DFT results

- rhombohedral As3Cd2KMg2 [No. 166], (11-20) surface, 6.6 Å slab: hybrid DFT (HSE06) calculated lowest direct band-gap energy E_dir 1.304 eV
- triclinic AgBSe2 [No. 1], point defect Sb_Se (site 2 of 4), sublattice concentration 1/16: DFT (r2SCAN) (remark: doubtful: it includes the strain energy of another functional's geometry) ΔE_sub 2.39 eV
- Mg6SiO8 [Fm-3m], neutral Si-on-Mg antisite, 60-atom cell, from the pure elements: DFT-LDA (remark: doubtful: it includes the strain energy of another functional's geometry) E_f 5.65 eV
- tetragonal ordered Mg0.75Zn0.25O [No. 129], (1 0 0) surface, 4.5 Å slab: hybrid DFT (HSE06) average nearest-neighbor distance 2.052 Å, slab thickness between the outermost nuclei 2.927 Å, shortest interatomic distance 2.023 Å
- tetragonal Nb3Pd2 [No. 139]: MS-B86bl (remark: doubtful: it includes the strain energy of another functional's geometry) E_form -0.29 eV per atom
- monoclinic ordered SbBiSe1.5Te1.5 [No. 8]: PET-OMAD-S+D3(BJ) (machine-learned potential) volume 28.1 Å³/atom
- CoAl12 [Im-3], (001) surface, 7.4 Å film: DFT (r2SCAN) (remark: doubtful: the k-mesh, or the interpolation on it, may be too coarse) electronic density of states near the Fermi level (within about 0.2 eV) 0.452 states/eV per atom
- hexagonal RuTe2Zr6 [No. 189]: rSCAN electronic density of states near the Fermi level (within about 0.4 eV) 0.749 states/eV per atom